Simulation summary

| crystal | symmetry | functional | shear modulus [GPa] | Young's modulus [GPa] |
|---|---|---|---|---|
| orthorhombic ZrSn2S4 | Pbam | r2SCAN+rVV10 | 16 | 38 |
| tetragonal Fe11Pt5 | P4/mmm | r2SCAN | 48 | 133 |
| orthorhombic NbMoC | Fdd2 | r2SCAN | 142 | 364 |
| trigonal Ba3PbTa2O9 | P-3m1 | r2SCAN | 49 | 128 |